SnHg2Be3Se6 (C2) by GGA-PBEsol -> enthalpy of formation -0.29 eV per atom
CaRuN3 (Cmcm) by r²SCAN -> lattice parameter along the a axis 3.953 angstrom, b lattice parameter 11.91 angstrom, lattice parameter c 5.802 angstrom, mass per unit volume 4.456 g/cm³, mean distance to the closest neighbouring atom 1.724 angstrom
Mn4Ir2Co (R-3m) by PET-OMat-S (machine-learned potential) (remark: without LO-TO splitting) -> highest-frequency Γ mode without LO–TO splitting 236 cm^-1
Mg3Nb2O8 (C2/m) by GGA-PBEsol -> calculated Eg (direct) 4.460 eV
Sr2Pb2Mg2P2BiSb (Cm), on the lattice of Sr2Ca2Mg2P2BiSb by BLYP -> calculated band gap 0.52 eV
ordered Sn0.75Ge0.25O (P2/c) by GGA-PBEsol -> mean atomic volume 16.8 Å³/atom
HfTaCoSi2 (I-4m2) by GGA-PBEsol -> density of states within about 0.2 eV of the Fermi energy 0.687 states/eV per atom, spin polarization around the Fermi energy -5.74 %, largest atomic spin magnetic moment 1.011 μ_B
Mg2Be2Zn3S7 (Cm) by GGA-PBEsol -> me* 0.24 mₑ